Compound  Space group  Case  Functional  Frequency at which the normalised accumulated lattice thermal conductivity reaches 50% [cm⁻¹]  Frequency at which the normalised accumulated lattice thermal conductivity reaches 90% [cm⁻¹]
CaRh2B2  Fddd  at 300 K  DFT-r2SCAN  80  180
double perovskite NiMnSc2O6  -  at 600 K  r²SCAN+U  80  332